DFT results

| Compound | Space group | Case | Method | Remark | Result |
|---|---|---|---|---|---|
| monoclinic HfO2 | P21/c | C on O's site next to W on Hf's site, in its lowest form at each charge | DFT-r2SCAN | not checked against measurements | relaxation volume (charge -2, Fermi level at the valence band top) 6.9 Å³; relaxation volume (charge -2, Fermi level at the conduction band bottom) 5.1 Å³ |
| H/Si(110) (H-capped everywhere but the reacting site) | - | band of the Ge-B stretch of BH2 bonded to Ge (one mode per cell) at the reacting site after the step BH3(g) → BH2* + H* (at two bonded surface atoms (bare Ge and bare Ge)), 1.3 nm² per periodic cell | rev-vdW-DF2 | the product may have lower forms | mean length of the stretching bonds 2.001 Å |
| ferroelectric Pca2_1 ZrO$_2$(001) film sandwiched between Al(110) electrodes under short-circuit conditions | - | 8 cation planes thick, fcc Al strained to fit the film, abrupt single-domain model, polarization counted from cubic fluorite, polarized from bottom to top, with one O moved from the film's outermost layer into the electrode at the top interface, one per 80 Å², neutral cell, planes counted from the interface that the polarization points away from | r2SCAN+rVV10 | not checked against measurements; the electrode is strained by up to 6.5%; an electrode reconstructed | mean cation Bader charge in cation plane 7 2.65 e; mean cation Bader charge in cation plane 8 2.05 e |
| amorphous In-Ga oxide (In:Ga = 1:5) | - | Ga atom (bonded to 5 O; 3.76 Å from the defect) at interstitial H (charge +1; as a hydroxyl; nearest metals Ga at 2.3 Å, In at 2.6 Å, Ga at 2.7 Å, In at 2.9 Å and In at 2.9 Å) | LAK on r2SCAN geometries | such values missed their lab check; a learned potential made the glass | quadrupole coupling C_Q of ⁷¹Ga 21.9 MHz |
| AlN (0001) surface, 2×2, Al adatoms, otherwise adsorbate-free | - | neutral Sc atom on Al's site, in-plane supercell area 1.00 nm² | ωB97M-V//r2SCAN+rVV10 | r2SCAN+rVV10 missed its lab check; its electronic state is in doubt | segregation energy from the fifth atomic layer to the top atomic layer (a site that bears an adatom) (negative if favourable) -0.37 eV |
| Hf(N(CH$_3$)$_2$)4·CH$_3$OH reactant complex preceding gas-phase protolysis to Hf(N(CH$_3$)$_2$)3(CH$_3$O) + HN(CH$_3$)$_2$ | - | in the singlet electronic state | ωB97X-D3(BJ) | - | Hf-N distance (bond that the reaction breaks) 2.08 Å; Hf-N Mayer bond order (bond that the reaction breaks) 0.96; H-O distance (bond that the reaction breaks) 0.97 Å; H-O Mayer bond order (bond that the reaction breaks) 0.93; Hf-O distance (bond that the reaction forms) 2.44 Å; Hf-O Mayer bond order (bond that the reaction forms) 0.25 |
| atomic Cl adsorbed on Si-terminated CoSi2(111) precovered with 4.0 (Cp) per nm² | - | slab cell with a surface area of 1.49 nm² | optB88-vdW//rev-vdW-DF2 | the same calculation in rev-vdW-DF2 missed its lab check on clean surfaces; the surface itself rearranges; the layer rearranges into a lower form than its reference | adsorption energy (negative if bound) -3.36 eV |
| amorphous mixed oxide of indium, gallium and zinc in the atomic proportions 1:4:1 | - | Ga atom (neighbours O at 1.84, 1.86 and 1.87 Å; nearest metal Zn at 2.92 Å; 1.92 Å from the defect) with the most spin in its sphere at an O vacancy holding one H (charge 0; as H on metal; the missing O was bonded to 1 In and 2 Ga; nearest metals Ga at 1.7 Å, Ga at 1.9 Å, In at 2.4 Å, Ga at 3.4 Å and Zn at 3.5 Å) | HSE06 on r2SCAN geometries | a learned potential made the glass; it may ionize in a larger cell; this form is never the stable one in HSE06 | net s spin on the atom (in its PAW sphere) 0.158 electrons; net p spin on the atom (in its PAW sphere) 0.124 electrons; net d spin on the atom (in its PAW sphere) 0.005 electrons |